Calculated properties

β-Si3N4(0001) surface with 6.0 NH2 and 6.0 NH groups per nm², N atom (in ClH7HfN3Si; bonded to H, Si and Hf) of the adsorbed product of the step Hf-N-H* + SiH2Cl2 → Hf-N-SiH2Cl* + HCl (earlier: HfCl4 binds at N-H and loses Cl as HCl, then NH3 replaces the grafted group's Cl with NH2, releasing HCl (three times)), coverage 0.67 per nm² by PBEsol ΔSCF on r2SCAN+rVV10 geometries (remark: not checked against measurements; the product may have lower forms) -> N 1s core-level shift with respect to N bound to 3 H atoms in gaseous NH3 -5.44 eV
a-SiO2 functionalized with OH at 4.1 groups/nm², N atom (in C11H24HfN3; bonded to 2 C and Hf; one of 2 alike) of reacted HfCp(NMe2)3 (turned into C11H24HfN3 (with H from the slab, on O)), coverage 0.69 per nm² by HSE06 ΔSCF on r2SCAN+rVV10 geometries (remark: not checked against measurements; one small patch, and a learned potential made the glass; the surface is metastable, as it has a lower form; other products may be lower) -> ΔBE(N 1s) vs. N bonded to 2 C and 1 Hf in HfCp(NMe2)3(g) -0.18 eV